| compound | space group | system | method | result |
|---|---|---|---|---|
| orthorhombic LaZrScSi | Amm2 | m/n superlattice, m = 1, n = 1 | r2SCAN meta-GGA | DOS within ~0.4 eV of EF 1.129 states/eV per atom |
| IrPtAl2 | R-3m | 2 + 2 superlattice | GGA-PBEsol | DOS within ~0.4 eV of EF 0.459 states/eV per atom |
| tetragonal Zr4FeCo | I422 | - | LDA (VWN) | DOS within ~0.4 eV of EF 1.091 states/eV per atom |
| tetragonal CoInSn | P4/mbm | m/n superlattice, m = 1, n = 1 | GGA-PBEsol | DOS within ~0.4 eV of EF 0.744 states/eV per atom; Voigt–Reuss–Hill shear modulus 52.39 GPa; Hill-averaged Young's modulus 133.0 GPa; Poisson's ratio (Hill) 0.270; polycrystalline P-wave velocity 4.283 km/s; isotropic aggregate VS 2.406 km/s |
| tetragonal LuTi2Ir2 | I4/mmm | - | PBEsol+SOC | DOS within ~0.4 eV of EF 0.817 states/eV per atom |
| PtAu3 | R-3m | - | GGA-PBEsol | DOS within ~0.4 eV of EF 0.390 states/eV per atom |
| monoclinic SrCaPd2Ga | C2 | m/n superlattice, m = 1, n = 1 | GAM | DOS within ~0.4 eV of EF 0.497 states/eV per atom |
| rhombohedral CsKRuI6 | R-3m | m/n superlattice, m = 2, n = 2 | GGA-PBEsol | DOS within ~0.4 eV of EF 0.832 states/eV per atom; spin polarization ratio near the Fermi energy -39.60 %; maximum spin magnetic moment on a single atom 1.212 μB |
| tetragonal LaAg2AlIn | I4mm | m/n superlattice, m = 1, n = 1 | r2SCAN meta-GGA | DOS within ~0.4 eV of EF 0.566 states/eV per atom |
| tetragonal MoNi3 | P4/mmm | - | GGA-PBEsol | DOS within ~0.4 eV of EF 1.507 states/eV per atom |
| tetragonal HfAg | P4/nmm | - | DFT-LDA | DOS within ~0.4 eV of EF 0.510 states/eV per atom |
| NiCuSn4 | P4/mmm | - | LDA (VWN) | DOS within ~0.4 eV of EF 0.410 states/eV per atom |